compound; symmetry; case; method; result
strontium thiocyanate; No. 12; -; r2SCAN; "density 2.34 g/cm³; energy above competing phases 178 meV/atom; cohesive energy 5.17 eV/atom"
YNiH3; Pm-3m; -; r2SCAN; "phonon-limited resistivity at 300 K along the best direction in r2SCAN 61.21 μΩ cm; ratio of the highest to the lowest resistivity by direction in r2SCAN 1; phonon-limited resistivity at 77 K by Ziman's formula in r2SCAN 10.56 μΩ cm; rise of the phonon-limited resistivity with temperature at 300 K in r2SCAN 0.41 % per K; Drude lifetime of the electrons at 300 K in r2SCAN 19.9 fs; plasma energy in r2SCAN 2.00 eV"
MoP3; P21/m; -; r2SCAN; net magnetic moment 0.00 μB per atom
Zn₂Ir₅SiB₂; No. 127; -; a learned potential, Reuss's bound at 300 K, on a structure that the potential relaxed and DFT didn't; Reuss bulk modulus at 300 K by a learned potential 264.9 GPa
klockmannite copper(II) selenide; No. 194; -; r2SCAN+rVV10; "least plasma energy over polarisations 1.50 eV; share of sunlight that a flat surface absorbs 59 %; plasmonic quality −ε1/ε2 at 633 nm 0.00; reflectance at 633 nm 27 %; transmittance of daylight through a film 10 nm thick 44 %; contrast of the reflectance between polarisations at 633 nm 25 points"
Bi₂LuO₄Cl; No. 123; -; HSE06; net magnetic moment 0.00 μB per atom
TiPN3; C2/c; no spin; r2SCAN; volume 10.5 Å³ per atom
RhYGe; No. 62; -; LDA; formation energy -1.05 eV per atom